Simulation summary

## tetragonal Ce1 Pt1 Si1 (space group I4$_1$md)
r²SCAN+rVV10 results
remark: doubtful: it includes the strain energy of another functional's geometry
formation energy: -1.17 eV per atom

## Cr4In (space group I4/m)
r²SCAN+rVV10 results
remark: not the ground state; doubtful: it includes the strain energy of another functional's geometry
formation energy: 0.47 eV per atom

## KTiO3 (space group C2/m)
DFT-LDA results
remark: doubtful: it includes the strain energy of another functional's geometry
formation energy: -2.62 eV per atom

## orthorhombic Co2 Fe4 Mn1 Ni1 (space group Pmmm), 1/1 superlattice
MEAM (force field) results
volume: 11.6 Å³ per atom

## ZnInAsSe (space group R3m)
evGW@r²SCAN results
computed band gap: 1.14 eV

## tetragonal Ge1 Ni2 Si1 Zr1 (space group I4mm), 3/3 superlattice
DFT (PBEsol) results
density of states within about 0.4 eV of the Fermi level: 0.628 states/eV per atom

## Ga2 Mg2 S5, ultrathin sheet, parallel-stacked bilayer, S on top of Ga
r²SCAN+D3(BJ) results
binding energy of the two layers: 0.278 J/m²

## tetragonal H8 Lu2 Sr1 (space group P4/mmm)
r2SCAN meta-GGA results
volume: 13.7 Å³ per atom